DFT results

r²SCAN gives cleavage on the (0001) plane of IrAl3 [P63/mmc] (Na3As-type structure) (remark: this method missed its lab check; r2SCAN probably overstates the clean faces' magnetism; may depend on the slab's thickness; leaves out plastic flow and lattice trapping) a K_Ic (Griffith) of 0.83 MPa m^0.5.

r²SCAN predicts that cleavage along the (100) plane of HfO2 [#137] (tetragonal phase) (remark: this method missed its lab check; may depend on the slab's thickness; leaves out plastic flow and lattice trapping) has a minimum Griffith mode-I fracture toughness over crack-front directions of 0.74 MPa m^0.5 and an ideally brittle (Griffith) mode I toughness, maximised over crack front orientation of 1.02 MPa m^0.5.

r²SCAN gives cleavage along the (110) plane of TiO2 [#141] (anatase structure) (remark: this method missed its lab check; may depend on the slab's thickness; the clean faces are a reconstruction, which may need heat to form; leaves out plastic flow and lattice trapping) a minimum Griffith mode-I fracture toughness over crack-front directions of 0.67 MPa m^0.5 and an ideally brittle (Griffith) mode I toughness, maximised over crack front orientation of 0.77 MPa m^0.5.

r²SCAN predicts that cleavage along the (01-12) plane of Y [#194] (remark: this method missed its lab check; a lower, probably false magnetic state was set aside; leaves out plastic flow and lattice trapping) has a minimum Griffith mode-I fracture toughness over crack-front directions of 0.372 MPa m^0.5 and an ideally brittle (Griffith) mode I toughness, maximised over crack front orientation of 0.381 MPa m^0.5.

r²SCAN gives cleavage along the (001) plane of NbP [#109] (isostructural with NbAs) (remark: this method missed its lab check; r2SCAN probably overstates the clean faces' magnetism; the clean faces are a reconstruction, which may need heat to form; leaves out plastic flow and lattice trapping) a minimum Griffith mode-I fracture toughness over crack-front directions of 0.93 MPa m^0.5 and an ideally brittle (Griffith) mode I toughness, maximised over crack front orientation of 0.95 MPa m^0.5.